Calculated properties

| compound | space group | case | method | remark | result |
|---|---|---|---|---|---|
| Mo2NbS8V | P2/m | - | PET-OMAD-S (machine-learned potential) | - | G_Hill 84.36 GPa; Young's modulus E in the Hill approximation 194.0 GPa; VRH Poisson's ratio 0.149; longitudinal sound velocity vl (polycrystalline) 6.357 km/s; S-wave velocity of the polycrystalline material 4.081 km/s; elastic Debye temperature θD 527.6 K |
| Co3Fe2Ni2Pd | Cmmm | - | PBEsol | - | G_Hill 102.8 GPa; Young's modulus E in the Hill approximation 267.4 GPa; VRH Poisson's ratio 0.300; longitudinal sound velocity vl (polycrystalline) 6.156 km/s; S-wave velocity of the polycrystalline material 3.291 km/s; elastic Debye temperature θD 489.2 K |
| Co2Cu2Pd | C2/m | - | PET-OMat-S (machine-learned potential) | - | G_Hill 60.48 GPa; Young's modulus E in the Hill approximation 161.6 GPa; VRH Poisson's ratio 0.336; longitudinal sound velocity vl (polycrystalline) 5.059 km/s; S-wave velocity of the polycrystalline material 2.517 km/s; elastic Debye temperature θD 365.0 K |
| Sc5SeS4 | R-3m | - | MACE-MPA-0 (machine-learned potential) | - | G_Hill 54.46 GPa; Young's modulus E in the Hill approximation 136.8 GPa; elastic stiffness c11 167.1 GPa; elastic stiffness c12 48.86 GPa; elastic stiffness c13 67.86 GPa; elastic stiffness c33 137.7 GPa |
| CoRuF6 | P312 | - | MACE-MPA-0 (machine-learned potential) | - | G_Hill 26.31 GPa; Young's modulus E in the Hill approximation 67.62 GPa; elastic stiffness c11 80.75 GPa; elastic stiffness c12 36.37 GPa; elastic stiffness c13 36.95 GPa; elastic stiffness c33 90.90 GPa |
| Co4Ti5W | P4/mmm | - | PET-OMat-S (machine-learned potential) | - | G_Hill 53.79 GPa; Young's modulus E in the Hill approximation 145.0 GPa; elastic stiffness c11 227.1 GPa; elastic stiffness c12 148.1 GPa; elastic stiffness c13 121.5 GPa; elastic stiffness c33 200.1 GPa |
| CdMn2SSe2 | Imm2 | - | MACE-MPA-0 (machine-learned potential) | not the ground state | G_Hill 12.42 GPa; Young's modulus E in the Hill approximation 34.04 GPa; VRH Poisson's ratio 0.371; longitudinal sound velocity vl (polycrystalline) 3.740 km/s; S-wave velocity of the polycrystalline material 1.694 km/s; elastic Debye temperature θD 191.0 K |
| Pd3Sn7 | Im-3m | - | PET-OMat-S (machine-learned potential) | - | G_Hill 8.85 GPa; Young's modulus E in the Hill approximation 25.51 GPa; elastic stiffness c11 85.63 GPa; elastic stiffness c12 64.36 GPa; elastic stiffness c44 7.83 GPa; VRH Poisson's ratio 0.441 |
| TiInBr6 | R-3 | - | SevenNet-l3i5 (machine-learned potential) | - | G_Hill 12.29 GPa; Young's modulus E in the Hill approximation 29.40 GPa; VRH Poisson's ratio 0.196; longitudinal sound velocity vl (polycrystalline) 2.709 km/s; S-wave velocity of the polycrystalline material 1.665 km/s; elastic Debye temperature θD 175.9 K |
| SeTe | P1 | - | PET-OMAD-S (machine-learned potential) | - | G_Hill 22.61 GPa; Young's modulus E in the Hill approximation 54.53 GPa; VRH Poisson's ratio 0.206; longitudinal sound velocity vl (polycrystalline) 3.127 km/s; S-wave velocity of the polycrystalline material 1.904 km/s; elastic Debye temperature θD 207.5 K |
| BaCoCu2 | R-3m | - | PET-OMat-S (machine-learned potential) | - | G_Hill 17.68 GPa; Young's modulus E in the Hill approximation 47.44 GPa; elastic stiffness c11 122.6 GPa; elastic stiffness c12 46.33 GPa; elastic stiffness c13 15.03 GPa; elastic stiffness c33 75.79 GPa |
| YSc2Sb3 | I4/mmm | - | PET-OMAD-S (machine-learned potential) | - | G_Hill 36.01 GPa; Young's modulus E in the Hill approximation 91.63 GPa; elastic stiffness c11 112.1 GPa; elastic stiffness c12 68.53 GPa; elastic stiffness c13 19.66 GPa; elastic stiffness c33 164.2 GPa |
| Al5Co2IrNiRu | Amm2 | - | MACE-MPA-0 (machine-learned potential) | - | G_Hill 104.8 GPa; Young's modulus E in the Hill approximation 267.6 GPa; VRH Poisson's ratio 0.277; longitudinal sound velocity vl (polycrystalline) 6.530 km/s; S-wave velocity of the polycrystalline material 3.627 km/s; elastic Debye temperature θD 516.8 K |
| Au3Pd | I4/mmm | on the lattice of Au3Cu | SevenNet-0 (machine-learned potential) | - | G_Hill 30.49 GPa; Young's modulus E in the Hill approximation 86.76 GPa; elastic stiffness c11 212.2 GPa; elastic stiffness c12 178.2 GPa; elastic stiffness c13 173.9 GPa; elastic stiffness c33 208.7 GPa |
| Au2FeNi | P4mm | - | PET-OMat-S (machine-learned potential) | - | G_Hill 29.83 GPa; Young's modulus E in the Hill approximation 83.73 GPa; elastic stiffness c11 188.8 GPa; elastic stiffness c12 115.2 GPa; elastic stiffness c13 134.0 GPa; elastic stiffness c33 158.7 GPa |
| N2NbRuZr | R3m | - | PET-OMat-S (machine-learned potential) | - | G_Hill 73.22 GPa; Young's modulus E in the Hill approximation 199.2 GPa; elastic stiffness c11 351.7 GPa; elastic stiffness c12 193.5 GPa; elastic stiffness c13 170.0 GPa; elastic stiffness c33 369.8 GPa |
| Ag7Co3 | C2/m | - | PET-OMat-S (machine-learned potential) | - | G_Hill 30.11 GPa; Young's modulus E in the Hill approximation 82.26 GPa; VRH Poisson's ratio 0.366; longitudinal sound velocity vl (polycrystalline) 3.815 km/s; S-wave velocity of the polycrystalline material 1.755 km/s; elastic Debye temperature θD 234.5 K |
| Fe2GeZr | Fm-3m | - | LDA | - | G_Hill 109.3 GPa; Young's modulus E in the Hill approximation 282.4 GPa; elastic stiffness c11 388.3 GPa; elastic stiffness c12 144.3 GPa; elastic stiffness c44 101.6 GPa; VRH Poisson's ratio 0.291 |
| Y6N5F | C2/m | - | PET-MAD-S 1.6 (machine-learned potential) | - | G_Hill 108.4 GPa; Young's modulus E in the Hill approximation 257.5 GPa; VRH Poisson's ratio 0.188; longitudinal sound velocity vl (polycrystalline) 6.959 km/s; S-wave velocity of the polycrystalline material 4.314 km/s; elastic Debye temperature θD 576.9 K |
| Ba3I2Si | Immm | - | PET-MAD-S 1.6 (machine-learned potential) | - | G_Hill 11.56 GPa; Young's modulus E in the Hill approximation 29.09 GPa; VRH Poisson's ratio 0.258; longitudinal sound velocity vl (polycrystalline) 2.844 km/s; S-wave velocity of the polycrystalline material 1.625 km/s; elastic Debye temperature θD 152.5 K |
| S2Te | P2_12_12_1 | - | r2SCAN+D3(BJ) | - | G_Hill 10.29 GPa; Young's modulus E in the Hill approximation 25.01 GPa; VRH Poisson's ratio 0.216 |
| CsPSr | P4/nmm | - | MACE-MPA-0 (machine-learned potential) | - | G_Hill 10.03 GPa; Young's modulus E in the Hill approximation 25.99 GPa; elastic stiffness c11 38.69 GPa; elastic stiffness c12 7.18 GPa; elastic stiffness c13 16.19 GPa; elastic stiffness c33 34.48 GPa |
| Mn2Nb3Pd | P4/mmm | - | MACE-MPA-0 (machine-learned potential) | - | G_Hill 50.92 GPa; Young's modulus E in the Hill approximation 141.1 GPa; elastic stiffness c11 289.6 GPa; elastic stiffness c12 155.8 GPa; elastic stiffness c13 161.0 GPa; elastic stiffness c33 314.1 GPa |
| KLiIrCl6 | P312 | - | MACE-MPA-0 (machine-learned potential) | - | G_Hill 5.97 GPa; Young's modulus E in the Hill approximation 15.56 GPa; elastic stiffness c11 25.64 GPa; elastic stiffness c12 12.29 GPa; elastic stiffness c13 6.69 GPa; elastic stiffness c33 18.68 GPa |
| Ni4Pt3 | Imm2 | - | PET-OMat-S (machine-learned potential) | - | G_Hill 77.74 GPa; Young's modulus E in the Hill approximation 208.0 GPa; VRH Poisson's ratio 0.338; longitudinal sound velocity vl (polycrystalline) 4.610 km/s; S-wave velocity of the polycrystalline material 2.282 km/s; elastic Debye temperature θD 324.1 K |
| Sr2Rh4CuSb3 | P-4m2 | - | SevenNet-l3i5 (machine-learned potential) | - | G_Hill 20.89 GPa; Young's modulus E in the Hill approximation 58.26 GPa; elastic stiffness c11 118.1 GPa; elastic stiffness c12 59.08 GPa; elastic stiffness c13 94.20 GPa; elastic stiffness c33 130.8 GPa |
| CrTi3C2N2 | P-6m2 | - | MACE-MPA-0 (machine-learned potential) | - | G_Hill 110.4 GPa; Young's modulus E in the Hill approximation 292.2 GPa; elastic stiffness c11 468.6 GPa; elastic stiffness c12 184.4 GPa; elastic stiffness c13 159.1 GPa; elastic stiffness c33 538.2 GPa |
| Al3NiPt | P3m1 | - | PET-OMat-S (machine-learned potential) | - | G_Hill 76.20 GPa; Young's modulus E in the Hill approximation 193.4 GPa; elastic stiffness c11 228.3 GPa; elastic stiffness c12 97.01 GPa; elastic stiffness c13 80.74 GPa; elastic stiffness c33 287.9 GPa |
| Ca8Ni3Pb | Pm | - | PET-OMat-S (machine-learned potential) | - | G_Hill 10.61 GPa; Young's modulus E in the Hill approximation 27.46 GPa; VRH Poisson's ratio 0.294; longitudinal sound velocity vl (polycrystalline) 3.402 km/s; S-wave velocity of the polycrystalline material 1.836 km/s; elastic Debye temperature θD 194.3 K |
| Pd2Pt6Zr | Imm2 | - | PET-MAD-S 1.6 (machine-learned potential) | - | G_Hill 71.06 GPa; Young's modulus E in the Hill approximation 190.0 GPa; VRH Poisson's ratio 0.337; longitudinal sound velocity vl (polycrystalline) 4.087 km/s; S-wave velocity of the polycrystalline material 2.026 km/s; elastic Debye temperature θD 270.3 K |
| BrCl3Cs2Yb | Cmmm | - | MACE-MPA-0 (machine-learned potential) | - | G_Hill 9.59 GPa; Young's modulus E in the Hill approximation 23.89 GPa; highest zone-center phonon frequency of the computed cell 248.0 cm^-1; energy relative to the ordered Immm structure -26.30 meV atom⁻¹; VRH Poisson's ratio 0.246; longitudinal sound velocity vl (polycrystalline) 2.703 km/s |
| As2In7P5 | I-4m2 | - | PET-OMAD-S (machine-learned potential) | - | G_Hill 29.66 GPa; Young's modulus E in the Hill approximation 76.75 GPa; elastic stiffness c11 108.5 GPa; elastic stiffness c12 28.94 GPa; elastic stiffness c13 49.34 GPa; elastic stiffness c33 86.65 GPa |